Formula, Symmetry, System, Functional, Remark, Result
gaseous WO(NMe2), -, name: (dimethylamido)oxotungsten, binary-encounter-Bethe (BEB) theory on G0W0 levels//ωB97X-D3(BJ), not checked against measurements, "σ_ion (total, electron impact, 50 eV) 15.0 Å²; σ_ion (total, electron impact, 70 eV) 15.8 Å²; σ_ion (total, electron impact, 100 eV) 15.4 Å²; σ_ion (total, electron impact, 200 eV) 12.3 Å²; σ_ion (total, electron impact, 500 eV) 7.30 Å²; σ_ion (total, electron impact, 1000 eV) 4.44 Å²"
polar orthorhombic (Pca21) HfO₂ with Ti on 12.5% of the cation sites, -, "epitaxially strained to the (111) plane of the polar phase at 0% biaxial strain, in its own lowest-energy orientation, single Hf₂₈Ti₄O₆₄ SQS", r²SCAN+rVV10, -, volume per cation 32.52 Å3; average biaxial film stress σf (compressive negative) -0.2 GPa
3R-InSe, -, C interstitial, HSE, a lower state may be missing; this method missed its lab check, (0/-1) level relative to the valence band maximum 0.61 eV; (0/-1) level's depth below the conduction band minimum 0.53 eV
"deposition of solid Rh from one Rh(CH₂CHCH₂)(CO)₂(g) and 3 O₂(g), releasing 3 CO₂(g), 2 CO(g) and 5/2 H₂(g)", -, -, optB88-vdW//rev-vdW-DF2, "this method missed its lab check, putting depositions too far uphill", ΔEel for the reaction -10.87 eV; Gibbs free energy change at 200 °C for gaseous reactants and products each at 1 bar -13.22 eV; Gibbs free energy change at 300 °C for gaseous reactants and products each at 1 bar -13.61 eV; Gibbs free energy change at 400 °C for gaseous reactants and products each at 1 bar -14.02 eV
beta-Si3N4, P63/m, "Re on Si's site, charge +2, spin 1/2, about Cs symmetry, nucleus: Si with 4 N at 1.70 to 1.78 Å, 3.03 Å from the atom with the most spin, mean of 2 alike", PBEsol on HSE06 geometries, -, Voronoi atomic spin population ρ 0.011 electrons
alpha-Al₂O₃, -, "Ag interstitial, spin state with total moment 1 μB for defect charge +2 and 0 μB for defect charge +1", HSE, the same atoms are lower as another defect; such values missed their lab check, "ΔE_rel at q = +2, initial geometry q = +1 1.24 eV; Huang–Rhys factor on the q = +2 potential energy surface, starting from the q = +1 structure 17; effective phonon energy at charge +2, +2/+1 configuration coordinate 63 meV; ΔE_rel at q = +1, initial geometry q = +2 1.36 eV; Huang–Rhys factor on the q = +1 potential energy surface, starting from the q = +2 structure 18; effective phonon energy at charge +1, +2/+1 configuration coordinate 65 meV"
Ti₂AlN, "P6₃/mmc, hexagonal", Cdᵢ migration, r²SCAN, not checked against measurements, "activation energy for migration within the (001) plane 0.29 eV; upper bound on the migration barrier for three-dimensional diffusion 11.12 eV; solution energy at the highest saddle point, relative to bulk Cd 3.36 eV"
HfZrO4, Pc, "Al on Zr's site next to Y on Hf's site, polar orthorhombic phase, Hf and Zr in alternate (001) planes, charge -1, spin 1/2, about C1 symmetry, nucleus: O with 2 Zr at 2.02 to 2.26 Å and 1 Hf at 2.14 Å, 2.59 Å from the atom with the most spin", DD-PBE0 on HSE06 geometries, this charge is never the stable one, ¹⁷O isotropic hyperfine coupling constant -13.7 MHz; ¹⁷O dipolar hyperfine coupling T (A∥ = a_iso + 2T) -13.5 MHz; quadrupolar coupling constant χ of oxygen-17 1.69 MHz; Voronoi atomic spin population ρ 0.077 electrons
Mo-atom interstitial in amorphous SiCN:H film material with hydrogen concentration of 21 at.%, -, "in charge state 0, mean value across supercells", PBEsol on r²SCAN geometries, "not checked against measurements; the glass is a bond-switching model; the guest binds to a flaw of the glass in some cells; a lower path may be missing; the glass settles at the lowest site, which raises the barrier", "effective migration barrier over 10 Å, measured from the lowest site 5.31 eV"
gas-phase dissociative ionization e⁻ + NbF5(NHMe2) → NbF5⁺ + HNMe2 + 2 e⁻, -, -, B2GP-PLYP-D3(BJ)//ωB97X-D3(BJ), not checked against measurements, thermodynamic threshold energy at 0 K 14.68 eV
ordered Mg₀.₁₂₅Zn₀.₈₇₅Se, "F-43m, cubic", "Re-on-Mg substitution, atomically ordered alloy", r²SCAN with HSE06 band edges, a further charge may be stable; a charge may not be stable, highest thermodynamically stable charge state 3 e
"thermal ALD of Mo2N on Mo/N-terminated β-Mo2N(001) from MoO2Cl2, then NH3, then H2", -, "doses: 10 Pa for 2 s then 100 Pa for 10 s then 100 Pa for 10 s, with 5 s purges", a mean-field microkinetic model on optB88-vdW//rev-vdW-DF2 (worse than guessing on published processes), "this model missed its lab check; the model lacks some of a nitride's states, so a lack of growth may be false; saturation is unsure, as dense layers rebuild the surface; no growth of Mo2N; that may be false, as this functional puts deposition too far uphill", net Mo loading per cycle at T = 100 °C 0.00 atoms/nm²; net N loading per cycle at T = 100 °C 0.00 atoms/nm²; net Mo loading per cycle at T = 200 °C 0.00 atoms/nm²; net N loading per cycle at T = 200 °C 0.00 atoms/nm²; net Mo loading per cycle at T = 300 °C 0.0093 atoms/nm²; net N loading per cycle at T = 300 °C 0.0093 atoms/nm²
the aqueous cleavage of the Ge-O bond of Ge(OH)3-OGe(OH)3 (a cluster model of GeO2) by HF, -, "1 further explicit water, etchant at 1 mol/L, associative path", PBE0-D3(BJ)/SMD//B3LYP-D4, this method missed its lab check, G(TS4) − G(separated reactants) for Ge-O cleavage at 25 °C 22.3 kJ/mol; G(product complex) − G(separated reactants) at 25 °C 10.8 kJ/mol
gas-phase oxidative addition RhCp + Cl2 → RhCpCl2, -, -, ωB97X-D3(BJ), -, product-state d_Cl–Cl of the scissile bond after cleavage 3.26 Å; MBO of the cleaved Cl–Cl bond in the product 0.02; length of the newly formed Rh–Cl bond in the product 2.26 Å; BO_Mayer(Rh–Cl) of the new bond in the product 0.88; Rh Hirshfeld charge (product) 0.40 e
amorphous GaZnO_x (Ga/Zn = 1/1), -, "O atom (bonded to 1 Ga and 2 Zn; 3.87 Å from the defect) at an O vacancy holding two H (charge +2; as one H on metal and a hydroxyl; the missing O was bonded to 1 Ga and 2 Zn; nearest metals Ga at 1.7 Å, Zn at 2.1 Å, Zn at 2.1 Å, Zn at 2.9 Å and Zn at 3.8 Å)", r²SCAN, such values missed their lab check; a learned potential made the glass, ¹⁷O quadrupole coupling C_Q (eQV_zz/h) 5.19 MHz; quadrupole asymmetry parameter η 0.34
B on Mo's site in amorphous MoN, -, mean over sites, RPBE on r²SCAN geometries, not checked against measurements; a learned potential made the glass; the glass settled further at some sites, substitutional formation energy referenced to bulk B and bulk Mo 0.75 eV
"Si₀.₅Ge₀.₅(100) with all dimers as OH–Si–Ge–H, alternating in orientation along the row", -, "surface O atom (bonded to H, and to Si of the adsorbate; accepting an H bond from O; 1.4 Å above the adsorbate-free surface's top heavy atom) beside reacted Si2H6 (split into SiH3 (on Si) and H4OSi (with OH from the slab, with no bond to the surface)), areal coverage of 0.82 per square nanometer", r²SCAN+rVV10, one random arrangement of the alloy; other products may be lower, d(O–H) 0.97 Å; substrate–adsorbate bond distance d(O–Si) 1.66 Å; r(H···A) as hydrogen-bond acceptor from O–H 1.74 Å
amorphous solid Ti₃₀Al₄₅C₂₅, -, "prepared by melt quenching, static atoms", LDA + Kubo-Greenwood on PBEsol geometries, the same calculation in r2SCAN missed its lab check on glasses; some light atoms bonded to each other; a learned potential made the glass, residual resistivity 179 micro-ohm cm
reaction Al(CH₃)₃Cl* + RuCl₃* → Al(CH₃)₂Cl* + Ru(CH₃)Cl₃* on the Al/Ru-terminated RuAl(110) surface, -, -, rev-vdW-DF2, this method puts whole depositions too far uphill, "reaction energy E_rxn, non-interacting separate adsorbates -1.62 eV"
CO on bare t-W₂N(001) (β-Mo₂N structure type), -, "intact molecule, surface coverage 0.68 nm^-2", RPBE, "the surface is metastable, as it has a lower form", "min. d(C–W), adsorbate C to surface W 2.03 Å"
Os₂Al₃, "I4/mmm, tetragonal", "unsupported nanowire of diameter 0.44 nm with its axis along [110], made, 5 atoms per unit cell, composition Al₃Os₂", RPBE on rescaled r²SCAN geometries, this method missed its lab check on elements' work functions; partly reconstructed from the ideal cut, work function Φ 4.15 eV
zinc-blende GaSb, F-43m, "vacancy of Sb next to interstitial H, charge +2, atom: Ga with 1 H at 1.59 Å and 3 Sb at 2.66 Å, 1.6 Å from the defect", PBEsol ΔSCF on r²SCAN geometries, "such values missed their lab check, which had only other elements; one k-point can split like atoms by about 0.3 eV", Ga 2p core-level shift relative to the perfect crystal 0.19 eV
reaction cyclo[C(CH3)CH2CH2CHCH]* → MeCpH* + H* on Si-terminated HfSi(210) (axes b < c < a), -, MeCpH: 1-methylcyclopentadiene, RPBE//rev-vdW-DF2, not checked against measurements, "reaction energy E_rxn, non-interacting separate adsorbates 0.27 eV"
amorphous GaZnO_x (Ga/Zn = 1/5), -, "O atom (bonded to 2 Ga and 1 Zn; 2.76 Å from the defect) at interstitial H (charge -1; as a hydroxyl; nearest metals Ga at 2.3 Å, Zn at 2.6 Å, Zn at 2.7 Å, Ga at 2.7 Å and Ga at 3.4 Å)", HSE06 on r²SCAN geometries, "such values missed their lab check; a learned potential made the glass; metals trap two of the electrons, and in HSE06 such forms are almost never as stable as charge +1", ¹⁷O quadrupole coupling C_Q (eQV_zz/h) 5.73 MHz